First-principles data

When Co_i in LiNbO3-type TaLiO3 is calculated with DFT-HSE06 (remark: a lower state may be missing; a further charge may be stable; this method missed its lab check), the highest stable charge is 4 e and the lowest stable charge is 0.00 e.
We ran r2SCAN ΔSCF on r2SCAN+rVV10 geometries on a surface Mo atom (bonded to O and 10 Mo, and to 2 O of the adsorbate; 1.0 Å below the adsorbate-free surface's top heavy atom) beside reacted 2,2,6,6-tetramethyl-3,5-heptanedione (enol) (split into C11H19O2 (on Mo) and H (on O)) on half-monolayer (2×1) phase of O in triply coordinated sites on Mo(110) (at a coverage of 0.55/nm²) (remark: its lab check passed, but had no case like this; other products may be lower) and found that its core-level Mo 3d5/2 binding energy (from the Fermi level, calibrated to one measured line) is 228.41 eV, its core-level Mo 3d5/2 binding-energy shift (relative to the substrate's own line) is 0.51 eV, its initial-state part of the Mo 3d5/2 shift (relative to the substrate's own line) is 0.62 eV and its final-state (screening) part of the Mo 3d5/2 shift (relative to the substrate's own line) is -0.11 eV.
When the V_C–N_C center in C in Fd-3m, No. 227 (spin state with total moment 1 μB for defect charge 0 and 2 μB for defect charge -1) is calculated with DFT-r2SCAN (remark: may be a broken-symmetry spin state; such energies were too low in their lab check), the vertical emission energy if radiative (electron capture at charge 0) is 2.14 eV, the vertical photoionization energy (electron release from charge -1) is 2.33 eV, the vertical emission energy if radiative (hole capture at charge -1) is 2.03 eV and the vertical photoionization energy (hole release from charge 0) is 2.22 eV.
When SiH2I2 adsorbed on Si-terminated PtSi(011) (axes b < a < c) with 10.1 F per nm² adsorbed beforehand (cell cross-section 1.58 nm^2) is calculated with rev-vdW-DF2 (remark: this method missed its lab check on clean surfaces; the surface itself rearranges; the layer rearranges into a lower form than its reference; an adsorbed state may be short-lived; it may split as it lands; the layer has a lower arrangement that the search missed; may include a further rebuilding of the surface), the adsorption energy (negative if bound) is -0.40 eV.
We ran vdW-DF2 on WCl5 adsorbed on bare Cu(100) (coverage 0.99 per nm², intact) and found that its shortest bond from adsorbate Cl to surface Cu is 2.43 Å.
We ran transition-state theory on r2SCAN+rVV10 on a single Au adatom on Au(111) under 3% biaxial tensile strain (remark: not checked against measurements; only a scale, as the barrier is under 3 kT) and found that its rate per path of hopping in the easiest direction (400 °C) is 8.6e+10 s⁻¹.
We ran r2SCAN+rVV10 on the etch step (*N)2(*NH)SiF + Cl(g) → (*N)2SiClF + *NH• (Cl• breaking the Si-N back bond (to *NH), from the Si side) on β-Si3N4(0001) with F and NH coverages of 6.0 and 6.0 nm⁻², respectively (1.50 nm^2 surface supercell) (remark: this method missed its lab check on barriers; a higher saddle may lie on the way; a lower path may exist; any barrier to the etchant's arrival is left out; semilocal DFT tends to lower or remove radicals' barriers; the gas has taken charge in one state, which semilocal DFT tends to put too low; the saddle covers only a later part of the step; the saddle may be that of another motion) and found that its activation barrier (from the adsorbed state) is 4.28 eV and its overall barrier (largest rise from any state to a later one) is 4.28 eV.
We ran r2SCAN with semicore states on an O atom (bonded to 3 Zn at 1.83 to 1.91 Å) in amorphous In-Ga-Zn-O (In:Ga:Zn = 1:1:2) (melt-quench model no. 7, without defects) (remark: such values missed their lab check; a learned potential made the glass) and found that its quadrupole coupling C_Q of ¹⁷O is 4.05 MHz.
We ran harmonic transition-state theory on RPBE//rev-vdW-DF2 on CH3CH2I* → CH2CH2I* + H* on Ru(0001) precovered with 1.3 dmpd nm⁻² (1.59 nm² cell, dmpd: 2,4-dimethylpentadienyl) (remark: the saddle is mainly another motion than the bond's breaking; may be too fast, as any rise to the separated fragments isn't counted; a reactant or product has no intact minimum; further bonds break past the saddle) and found that its log10 of the forward rate constant in s⁻¹ (200 °C) is 10.8, its log10 of the forward rate constant in s⁻¹ (300 °C) is 11.1 and its log10 of the forward rate constant in s⁻¹ (400 °C) is 11.4.
When the reaction Al(CH3CH(CH2)CH3)I* → Al(CH3CH(CH2)CH3)* + I* on Al/Cu-terminated η2-CuAl(001) (axes b < c < a) is calculated with RPBE//rev-vdW-DF2, the activation barrier from the adsorbed reactant is 0.21 eV.
When an O atom (bonded to 1 In, 1 Ga and 1 Zn at 1.81 to 2.07 Å) in amorphous In-Ga-Zn-O (In:Ga:Zn = 2:3:1) (melt-quench model no. 8, without defects) is calculated with LAK on r2SCAN geometries (remark: such values missed their lab check; a learned potential made the glass), the quadrupole coupling C_Q of ¹⁷O is 3.91 MHz.
We ran r2SCAN+rVV10 on an O atom (in CO; bonded to C) of reacted CO2 (split into O (on Al) and CO (on Al)) on bare Al(111) (coverage 0.91 per nm²) (remark: other products may be lower) and found that its bond length O-C is 1.14 Å and its height above the adsorbate-free surface's top heavy atom is 3.3 Å.
When an O atom (of a hydroxyl; neighbours In at 2.23 Å (which has 7 O), In at 2.24 Å (6 O), In at 2.52 Å (5 O); H at 0.967 Å; 0.97 Å from the defect) at interstitial H (charge -1; as a hydroxyl; nearest metals In at 2.5 Å, In at 2.7 Å, In at 2.9 Å, In at 2.9 Å and In at 3.1 Å) in amorphous In2O3 is calculated with HSE06 ΔSCF on r2SCAN geometries (remark: a learned potential made the glass; the structure isn't a minimum in HSE06; it may ionize in a larger cell; metals trap two of the electrons, and in HSE06 such forms are almost never as stable as charge +1; without the cell's charged background, about 0.2 eV higher per unit of positive charge), the core-level O 1s binding-energy shift (relative to its element's mean in the defect-free film) is 1.02 eV.
When the N_i–N_i center in wurtzite AlN (charge +1, spin 1/2, about C1 symmetry, nucleus: N with 2 N at 1.34 to 1.40 Å and 2 Al at 1.81 to 2.28 Å, part of the defect and with the most spin) is calculated with DFT-HSE06, the principal ¹⁴N hyperfine value (smallest in size) is -3.70 MHz, the principal ¹⁴N hyperfine value (middle in size) is -4.57 MHz, the principal ¹⁴N hyperfine value (largest in size) is 74.4 MHz and the core-polarization part of the isotropic ¹⁴N hyperfine coupling is -26.0 MHz.
We ran r2SCAN + one-dimensional multiphonon theory with HSE06 coupling on the V_O–Y_Al center in alpha-Al2O3 in R-3c, No. 167 (spin state with total moment 1 μB for defect charge +1 and 0 μB for defect charge 0) (remark: other routes probably dominate; such values missed their lab check badly, and real capture can be far faster) and found that its direct multiphonon capture cross-section at 300 K (electron capture at charge +1) is 1.6e-19 cm².
When the reaction NiCl2* + H* → NiCl* + HCl* on Ni-terminated δ-Ni2Si(100) (axes b < a < c) precovered with 11.5 H per nm² (cell cross-section 1.05 nm^2) is calculated with RPBE//rev-vdW-DF2 (remark: an adsorbed state may be short-lived; the layer rearranges into a higher form than its reference, and a lower one may exist; the path's real top is probably higher; only an estimate, as no saddle converged), the reverse activation barrier from the separately adsorbed products is 0.78 eV.
When an O atom (bonded to 2 In, 1 Ga and 1 Zn; 3.46 Å from the defect) at an O vacancy holding one H (charge +1; as H on metal; the missing O was bonded to 2 In and 1 Ga; nearest metals In at 1.9 Å, In at 2.1 Å, Ga at 2.8 Å, Zn at 3.3 Å and Ga at 3.4 Å) in amorphous In-Ga-Zn-O (In:Ga:Zn = 1:3:2) is calculated with LAK on r2SCAN geometries (remark: such values missed their lab check; a learned potential made the glass), the quadrupole coupling C_Q of ¹⁷O is -2.65 MHz.
When an ordered monolayer of the phosphonic acid C4H11O3P (R-PO(OH)2 → RPO3H* + H*, R = butyl, H* on a surface anion) on bare β-Ga2O3(010) (Γ = 4.37 molecules nm⁻², 3/cell) is calculated with rev-vdW-DF2 (remark: protons moved, so the layer isn't quite the equation's product), the number of gauche bonds in the tails is 0 per cell, the mean number of bonds to the surface is 1.67 per molecule and the mean bond length from the molecule's O to the surface's Ga is 1.97 Å.
When the N_C–Cl_C center in 4H-SiC (4H polytype, charge +1, spin 1/2, on the hexagonal site of C and the hexagonal site of C, about C1 symmetry, nucleus: C with 4 Si at 1.87 to 1.89 Å, 4.36 Å from the atom with the most spin) is calculated with DFT-HSE06, the isotropic ¹³C hyperfine coupling a is 20.9 MHz, the axial ¹³C hyperfine coupling b (A∥ = a + 2b) is 1.22 MHz, the net spin on the atom (in its Voronoi cell) is 0.013 electrons, the net s spin on the atom (in its PAW sphere) is 0.003 electrons and the net p spin on the atom (in its PAW sphere) is 0.006 electrons.
We ran r2SCAN-D4/SMD//B3LYP-D4 on the aqueous cleavage of the Sn-O bond of Sn(OH)3-OIn(OH)2(H2O) (a cluster model of an oxide of In, Ga, Zn or Sn, such as IGZO or ITO) by H3PO4 (3 further explicit waters, etchant at 1 mol/L, a second alternative to the lowest path found, a path on which the metal first binds the new group) (remark: this method missed its lab check; rough, as a constrained structure stands in for a saddle; the metal has fewer neighbors than in many solids, so may react far more easily than its film; the metal may hold too few waters; ωB97M-V's barriers on metals are below measured ones; forms with a further bridge, which can be much lower, were left out) and found that its Gibbs energy barrier at 25 °C (largest rise from the reactants or any minimum reached first) is 61.6 kJ/mol.
We ran PBEsol ΔSCF on r2SCAN+rVV10 geometries on an O atom (in CO; bonded to C) of the adsorbed product of the step W(CO)6 → W(CO)5* + CO* on pristine Ir(111) (at a coverage of 0.98/nm²) (remark: its lab check passed, but had no case like this; the product may have lower forms) and found that its core-level O 1s binding energy (from the Fermi level, calibrated to one measured line) is 532.10 eV.
When H_As in cubic InAs in F-43m, No. 216 (1×10²⁰ cm⁻³ neutral defects, hydrogen relaxed off-site into a vacancy–interstitial-like configuration) is calculated with r2SCAN + T-matrix and Boltzmann transport (remark: this method missed its lab check; the host's gap nearly or wholly closes in this functional), the mean phonon-defect scattering rate from the force-constant change alone (0.5 THz) is 0.40 ns⁻¹, the mean phonon-defect scattering rate from the force-constant change alone (1 THz) is 32 ns⁻¹, the mean phonon-defect scattering rate from the force-constant change alone (1.5 THz) is 65 ns⁻¹ and the mean phonon-defect scattering rate from the force-constant change alone (2 THz) is 81 ns⁻¹.
We ran r2SCAN+rVV10 on wurtzite Zn0.67Mg0.33O with 4.17% of the anions replaced by Se (fully relaxed Zn32Mg16O46Se2 supercell, one special quasi-random structure) (remark: not checked against measurements) and found that its lattice constant a is 3.269 Å and its lattice constant c is 5.203 Å.
When a heterobilayer of parallel GaSe-type AlSe stacked on ZrS2 in the AbC BccB configuration (sites labeled bottom to top, uppercase for anions and lowercase for cations, strained to the same lattice parameter) is calculated with rev-vdW-DF2 with spin-orbit coupling (remark: not checked against measurements), the valence band maximum relative to the vacuum above (at 0.25 of the way from Γ to K) is -6.028 eV, the share of the valence band maximum on layer 1 from the bottom is 13 %, the share of the valence band maximum on layer 2 from the bottom is 87 %, the conduction band minimum relative to the vacuum above (at M) is -5.348 eV, the share of the conduction band minimum on layer 1 from the bottom is 99 % and the share of the conduction band minimum on layer 2 from the bottom is 1 %.